Computed values

crystal  system  method  remark  ¹¹⁵In NMR quadrupolar coupling parameter C_Q [MHz]
amorphous InGaZnO4 (cooled at 3 K/ps)  In atom (bonded to 6 O at 2.11 to 2.30 Å), defect-free, quenched sample 7  HSE06 on r²SCAN geometries  such values missed their lab check, which had only other elements; a learned potential made the glass; the sign means little, as η is near 1  -205